According to r2SCAN+rVV10//rev-vdW-DF2, the reaction Ru(cymene)(tmm)* → Ru(tmm)* + cymene* on Ru(0001) precovered with 1.9 tmm per nm² (1.59 nm² cell, cymene: p-cymene, tmm: trimethylenemethane) (remark: the same calculation in rev-vdW-DF2 missed its lab check on clean surfaces' barriers; DFT didn't follow the whole path) has an activation energy from the adsorbed reactant of 1.38 eV and an E$_{TS}$ − E(gas-phase reactant) of 0.19 eV.
According to rev-vdW-DF2, the HCHO* → HCO* + H* step on rhodium(111) carrying 2.5 preadsorbed N,N'-dimethylacetamidinate (Me-amd) ligands per nm² (1.57 nm² cell, Me-amd: N,N'-dimethylacetamidinate) (remark: this method missed its lab check on clean surfaces' barriers) has an activation energy from the adsorbed reactant of 0.11 eV and a reverse activation barrier from the separately adsorbed products of 0.66 eV.
At the rev-vdW-DF2 level, the formation of 2 SiH$_3$* from Si$_2$H$_6$* on Mo(110) at a precoverage of 1.7 (CH$_3$)$_3$CN nm⁻² (1.75 nm² cell) (remark: this method missed its lab check on clean surfaces' barriers; an adsorbed state may be short-lived; only a state on top of the layer, and a chemisorbed one may have been missed; it may split as it lands; the path may rise further; only an estimate, as no saddle converged; further bonds break past the saddle) shows an activation energy from the adsorbed reactant of 0.44 eV.